Calculated properties

1. Si on Hf's site near the interface of monoclinic HfO2(001) on amorphous SiO2, d = 5.8 Å from interface 1 into the monoclinic HfO<sub>2</sub> layer, site with 7 O nearest neighbours: r²SCAN (remark: one site in one model; a metastable level in HSE06; includes a wider rearrangement of the stack; involves a charge at which the stack's own anions bond to each other; its depth differs with its charge; the same calculation in HSE06 missed its lab check) trap energy above the monoclinic HfO<sub>2</sub> valence band, +2/+1 transition 0.46 eV
2. aqueous-phase hydrolysis of the Si-Ge linkage by H<sub>3</sub>O⁺ in the SiH(GeH<sub>3</sub>)(OH)-GeH<sub>3</sub> cluster representing SiGe, microsolvated by 3 additional H2O, c(etchant) = 1 mol/L, direct path without an adduct: LC-ωPBE-D3(BJ)/SMD//B3LYP-D4 (remark: this method missed its lab check; the change with temperature is unreliable; probably too high, as the hydronium must stay beside the bond; ωB97M-V's barriers for Ge and SiGe are far above those from measured etch rates) log10 of the per-bond transition state theory rate in s⁻¹ at 80 °C in 1 M etchant -11.4, log10 of the per-bond transition state theory rate in s⁻¹ at 160 °C in 1 M etchant -8.9
3. wurtzite AlN, Li<sub>Al</sub>, charge +1, spin 3/2, about C3v symmetry, nucleus: N with 4 Al at 1.87 to 1.94 Å, 3.13 Å from the atom with the most spin: HSE06 ¹⁴N HFC principal value A<sub>ii</sub> (lowest in magnitude) 0.24 MHz, ¹⁴N A-tensor eigenvalue of intermediate magnitude 0.24 MHz, largest-magnitude principal value of the ¹⁴N hyperfine tensor 1.01 MHz, core polarisation term of the ¹⁴N isotropic HFCC -0.48 MHz
4. the reaction RhF6* + Al* → RhF5* + AlF* on Rh(111) precovered with 11.9 Al per nm², 1.01 nm² cell: rev-vdW-DF2 (remark: the search may have missed a lower arrangement of the layer; the saddle is mainly another motion than the bond's breaking; further bonds break past the saddle) TS Rh···F distance (bond cleavage) 1.87 angstrom, F···Al distance in the TS geometry (bond making) 5.81 angstrom, TS imaginary mode frequency with a frozen slab (absolute value) 50 cm-1, net Bader charge of the adsorbate at the transition state -2.32 e, ZPE correction to the forward barrier -0.02 eV
5. a-Y<sub>2</sub>Si<sub>2</sub>O<sub>7</sub>, reaction Si-O + NH3 → Si-NH2 + H-O of one molecule with one Si-O bond, at one 1.61 Å bond of the attacked SiO4 unit, selected for low transition-state energy, the leaving O bound to 1 Si and 2 Y at 88° and 141° from the bond: transition-state theory on r2SCAN+rVV10 (remark: not checked against measurements; a learned potential made the glass; other bonds change too; may be several orders of magnitude too high; the search is unsure in glasses with a metal; the highest of 2 saddles; the attacked bond doesn't fully break; no tunnelling or back reaction) reaction rate per bond at 25 °C in equilibrium with a gas reservoir at 1 bar (log10 of the value in s⁻¹) -5.4
6. 3C-SiC, Pt<sub>Si</sub>, 3C, charge state +1, S = 1/2, approximately C1 symmetry: HSE06 total spin population on the C atoms 0.58 electrons, total spin population on the Pt atoms 0.28 electrons, total spin population on the Si atoms 0.13 electrons
7. isolated Ag adatom at a close-packed step edge of V(110): r2SCAN+rVV10 (remark: this method missed its lab check on barriers) activation energy for adatom hopping along the foot of the step 0.128 eV, saddle-point energy for hopping down the step relative to the terrace-diffusion saddle point 0.834 eV
8. WC (#187), WC-type phase, stretched in the [0001] direction under uniaxial stress conditions: RPBE true tensile stress σ at ε = 1% 8.37 GPa, true tensile stress σ at ε = 2.5% 20.2 GPa, true tensile stress σ at ε = 5% 37.7 GPa, true tensile stress σ at ε = 7.5% 52.6 GPa, true tensile stress σ at ε = 10% 65.3 GPa, true tensile stress σ at ε = 12.5% 76.1 GPa
9. otherwise adsorbate-free AlAs(110) surface, reaction AsH2C(CH3)3(g) + CH3* → AsHC(CH3)3* + CH4(g) (exchange with a surface group; the molecule's H atom bonds to the surface group's C atom, and the rest of the molecule stays on the surface) at a surface Al atom, H on an adjacent As, 1.36 nm² surface cell: RPBE//r2SCAN+rVV10 (remark: not checked against measurements) activation barrier from the adsorbed state 1.13 eV, E<sub>TS</sub> relative to separated reactants 0.85 eV, reverse reaction barrier relative to the adsorbed product state 0.97 eV
10. Ge(100)-(2×1) with 0.5 ML SH and 0.5 ML H (one of each on every dimer, SH all on one side of the row), band of the rock of CH3 bonded to Si (mixed with the antisymmetric Si-C stretch of CH3 bonded to Si; the 3rd highest in wavenumber of 3 such; 3 modes per cell) at the reacting site after the step S-H* + SiMe3(NMe2) → S-SiMe3* + HNMe2, computational cell 1.3 nm² in area: PBEsol (remark: not checked against measurements; the product may have lower forms) IR intensity per cell with the field normal to the surface 0.0 km/mol
11. adsorbate-free Cu(110) surface, ordered monolayer of the thiol C4H10S (R-SH → RS* + ½ H2, R = butyl), 4.46 molecules/nm², 2 per cell: optB88-vdW on rev-vdW-DF2 geometries (remark: not checked against measurements; noisy by about 0.05 eV) WF of the uncoated surface 4.74 eV
12. Ru(Me-amd)2(CO)2 adsorbed on Al-terminated RuAl(100) precovered with 2.5 CH3 per nm², 1.61 nm² cell, Me-amd: N,N'-dimethylacetamidinate: rev-vdW-DF2 length of the longest Ru-C bond within the adsorbed species 1.93 angstrom, length of the longest C-O bond within the adsorbed species 1.27 angstrom
13. OH-terminated amorphous SiO<sub>2</sub> (4.1 OH/nm²), reaction O-Si(OMe)3* + H2O → O-Si(OH)(OMe)2* + MeOH (co-reactant's ligand exchange; following O-H* + Si(OMe)4 → O-Si(OMe)3* + MeOH; the grafted Si is bonded to one O of the surface), slab model with a 1.45 nm² lateral cell: transition-state theory on r2SCAN+rVV10 (remark: this method missed its lab check on barriers; a higher saddle may lie on the way; one patch of a glass that a learned potential made) log10 k<sub>ads</sub>→TS (k in s⁻¹) at 300 °C 3.0, log10 k<sub>ads</sub>→TS (k in s⁻¹) at 400 °C 4.2
14. a-In–Ga–Zn–O with cation ratio In:Ga:Zn = 4:2:3, O atom (neighbours Ga at 1.96 Å (which has 4 O), Zn at 2.00 Å (4 O), Ga at 2.01 Å (5 O), In at 2.40 Å (6 O)), quenched sample no. 5, free of defects, convolved with a 1 eV broadening function, energies calibrated on the observed peak of ZnO: r2SCAN with a full core hole (remark: such values missed their lab check; a learned potential made the glass) E<sub>onset</sub> (O K-edge, σ = 0.25 Mb) 532.40 eV, O K-edge XAS centroid (528–548 eV) 538.38 eV, position of the 1st of 2 absorption peaks at the O K edge 534.5 eV, hν at the 2nd of 2 O K-edge absorption maxima 538.6 eV
15. near-interface Si dangling bond with three O back-bonds at SiO<sub>2</sub>/Si-strained Si<sub>0.75</sub>Ge<sub>0.25</sub>(110), 4.3 Å into the amorphous SiO2 from interface 2, total charge 0, reaction: Si-H + H2O → Si-OH + H2: RPBE + transition-state theory with a kT/h prefactor (remark: one path at one site in one model; may include a change elsewhere in the stack; not checked against measurements) common logarithm of the forward rate coefficient in s⁻¹, with zero-point correction, at 125 °C 5.2, common logarithm of the forward rate coefficient in s⁻¹, with zero-point correction, at 400 °C 8.6, log10(k<sub>rev</sub>/s⁻¹) with zero-point energy correction at 125 °C -12.3, log10(k<sub>rev</sub>/s⁻¹) with zero-point energy correction at 400 °C -1.8
16. bond-breaking step NH<sub>3</sub>* → NH<sub>2</sub>* + hydrogen adatom on ruthenium (0001) with a preadsorbed CO density of 9.8 nm⁻², slab area 1.02 × 10⁻¹⁴ cm² per cell: harmonic transition-state theory on r2SCAN+rVV10//rev-vdW-DF2 (remark: the same calculation in rev-vdW-DF2 missed its lab check on clean surfaces' barriers; any barrier to entering the layer is left out) base-10 logarithm of the reaction probability per incident gas molecule at 300 °C, if not blocked by the layer -2.0
17. SrO-terminated (001) surface of tetragonal SrTiO<sub>3</sub>, bare before adsorbing 5.0 HBr per nm², periodic surface cell, 1.21 nm² in area: r2SCAN+rVV10 (remark: a rebuilt layer, which a real surface needn't reach) mean net atomic charge (Bader) of added H with 1 O neighbours 0.58 e, mean H-O bond distance for added H coordinated to 1 O 0.974 angstrom
18. non-crystalline Ga-Zn oxide of metal composition Ga:Zn = 1:5, O atom (of a hydroxyl; neighbours Ga at 1.89 Å (which has 4 O), Zn at 2.10 Å (3 O), Zn at 2.44 Å (5 O); H at 0.995 Å; 1.0 Å from the defect) at an O vacancy holding two H (charge +2; as one H on metal and a hydroxyl; the missing O was bonded to 4 Zn; nearest metals Zn at 1.9 Å, Zn at 2.0 Å, Zn at 2.4 Å, Zn at 2.7 Å and Zn at 3.5 Å): r2SCAN ΔSCF (remark: a learned potential made the glass; without the cell's charged background, about 0.2 eV higher per unit of positive charge) oxygen 1s core-level binding energy minus its mean value in the film without defects 1.55 eV
19. gaseous Rh(acac)(cod), name: (acetylacetonato)(1,5-cyclooctadiene)rhodium: G0W0@ωB97X-D3(BJ)//ωB97X-D3(BJ) (remark: not checked against measurements) electron binding energy of occupied level 25, numbered downward from the highest with degenerate levels taken together 16.2 eV, electron binding energy of occupied level 26, numbered downward from the highest with degenerate levels taken together 16.4 eV, electron binding energy of occupied level 27, numbered downward from the highest with degenerate levels taken together 17.0 eV, electron binding energy of occupied level 28, numbered downward from the highest with degenerate levels taken together 17.3 eV, electron binding energy of occupied level 29, numbered downward from the highest with degenerate levels taken together 17.9 eV, electron binding energy of occupied level 30, numbered downward from the highest with degenerate levels taken together 19.0 eV
20. SiF<sub>2</sub>CH<sub>3</sub>* dissociation into CH<sub>3</sub>* and SiF<sub>2</sub>* on the Si/Ti-terminated Ti<sub>5</sub>Si<sub>3</sub>(0001) surface: harmonic transition-state theory on RPBE//rev-vdW-DF2 (remark: the program warned about an electronic state) lg(k<sub>fwd</sub>/s⁻¹) at 200 °C -3.3, lg(k<sub>fwd</sub>/s⁻¹) at 300 °C -0.4, lg(k<sub>fwd</sub>/s⁻¹) at 400 °C 1.6, 300 °C reverse rate constant per site at unit coverages, log10(k/s⁻¹) 0.2
21. Sr,Mo-codoped polar orthorhombic ZrO<sub>2</sub> (Pca2₁) with 6.25% Sr and 6.25% Mo on the cation sites, zero external stress, single Zr<sub>28</sub>Sr<sub>2</sub>Mo<sub>2</sub>O<sub>64</sub> SQS cell, concerted ferroelectric switching by O migration across the cation layers via Pbcm: r²SCAN (remark: not checked against measurements) energy of the polarization-reversed state with respect to the starting state, for a fixed dopant arrangement 2.7 meV per formula unit, ferroelectric polarization P<sub>s</sub> along c, half of the total reversal 2P_s 78.8 μC/cm²
22. amorphous Ga-Zn oxide (Ga:Zn = 5:1), O atom (bonded to 2 Ga and 1 Zn; to 3 Ga without the defect; 3.93 Å from the defect) at interstitial H (charge -1; as H on metal; nearest metals Zn at 1.7 Å, Ga at 1.7 Å, Zn at 2.5 Å, Ga at 2.9 Å and Ga at 3.1 Å): HSE06 on r2SCAN geometries (remark: such values missed their lab check; a learned potential made the glass; usually not the lowest form at this charge; the sign means little, as η is near 1) oxygen-17 quadrupolar coupling C_Q -3.83 MHz
23. Ta (#136), diffusion of interstitial rhodium: r²SCAN (remark: this method missed its lab check) height of the highest saddle point above the substitutional configuration of the diffusing atom 4.45 eV
24. rhodium interstitial in amorphous Zn<sub>2</sub>SiO<sub>4</sub>, total charge -1, E<sub>F</sub> halfway between the band edges, sample mean over cells with the metal at each cell's lowest-energy site: PBEsol on r2SCAN geometries (remark: not checked against measurements; a learned potential made the glass; the glass settled further in some cells) heat of solution relative to bulk Rh 3.67 eV, incorporation energy relative to an isolated Rh atom -3.00 eV
25. Ca<sub>2</sub>Pt<sub>2</sub>Cd (#71): RPBE + Boltzmann transport (remark: the same calculation in r2SCAN missed its lab check) phonon-limited electrical resistivity along a at 295 K 9.06 μΩ·cm, phonon-limited electrical resistivity along b at 295 K 9.73 μΩ·cm, ρ<sub>ph</sub> along the c axis at 295 K 13.7 μΩ·cm, phonon-limited electrical resistivity at 295 K, averaged over directions 10.5 μΩ·cm
26. amorphous In2O3, In atom (bonded to 6 O at 2.10 to 2.44 Å), defect-free, quenched sample 5: HSE06 on r2SCAN geometries (remark: such values missed their lab check, which had only other elements; a learned potential made the glass) ¹¹⁵In NQCC (C_Q) 160 MHz
27. monolayer MoS<sub>2</sub> with top-side S vacancies at one per 16 top S sites, etch step O2(g) → O (on 1 Mo and 1 S) + O (on 3 Mo) (O2 breaking its O-O bond), simulation box with 1.40 nm² in-plane area: HSE06-D3(BJ)//r2SCAN+rVV10 (remark: its k-points omit Γ, so the gap may be too wide) calculated pre-reaction bandgap of the thin slab with surface states 1.68 eV, E<sub>HOMO</sub> (slab, before reaction, vs. vacuum) -6.28 eV, vacuum-aligned LUMO level of the starting slab -4.60 eV, calculated HOMO–LUMO gap of the thin slab at the transition state, including surface states 1.53 eV, calculated bandgap of the thin slab with surface states in the adsorbed-product configuration 2.15 eV
28. reactant complex of the gas-phase protolysis Al(CH3CH(CH3)O)(CH3)2 + CH3CH2OH → Al(CH3CH(CH3)O)(CH3CH2O)(CH3) + CH4, spin multiplicity 1: PW6B95-D3(BJ)//ωB97X-D3(BJ) (remark: not checked against measurements) H<sub>rel</sub> (298 K, separated reactants as zero) -84.9 kJ mol⁻¹
29. wurtzite GaN (P63mc), Al on Ga's site next to Li on Ga's site, charge -1, spin 1/2, about C1 symmetry, nucleus: N with 4 Ga at 1.95 to 1.96 Å, 2.99 Å from the atom with the most spin, the lower in isotropic coupling's size of 2 such: PBEsol on HSE06 geometries a<sub>iso</sub>(¹⁴N) 2.74 MHz, ¹⁴N anisotropic hyperfine constant b (A∥ = a + 2b) 2.68 MHz, C<sub>Q</sub>(¹⁴N) 0.22 MHz, ∫(ρ↑ − ρ↓) dV over the atom's Voronoi cell 0.050 electrons
30. HfS2 (P-3m1) with Ta on 11.1% of the Hf sites (1.7×10²¹ cm⁻³), bulk layered crystal, periodic array of neutral dopants, at the undoped r2SCAN+rVV10 lattice, no spin-orbit coupling: r2SCAN on r2SCAN+rVV10 geometries (remark: not checked against measurements) Fermi level position above the CBM (pristine host, same electron density, compensating jellium) 0.185 eV
31. HfF<sub>4</sub>(100), ligand transfer F* + TiCl4 → Cl* + TiFCl3, which hands Cl to a top Hf atom (originally bonded to 6 F; already with 2 Cl in place of as many F), periodic surface cell, 1.52 nm² in area: HSE06-D3(BJ)//r2SCAN+rVV10 (remark: not checked against measurements; other bonds change too) reaction energy from the separated reactants to the separated products 0.63 eV, ΔE from separated reactants to adsorbed products, prior to desorption -0.48 eV, energy of the desorbed gaseous product relative to its adsorbed state 1.10 eV
32. hydroxylated monoclinic HfO2(001), with 7.6 bridging OH per nm², surface O atom (bonded to H and 2 Hf, and to Hf of the adsorbate; 0.1 Å above the adsorbate-free surface's top heavy atom) beside intact adsorbed HfCl4, coverage 0.95 per nm²: r2SCAN+rVV10 (remark: partly dissociated, with a bond stretched by over 18%) d_O-H 0.97 angstrom, distance from O to its nearest bonded Hf neighbour 2.25 angstrom, longest O–Hf bond 2.26 angstrom, O–Hf bond length to the adsorbate 2.21 angstrom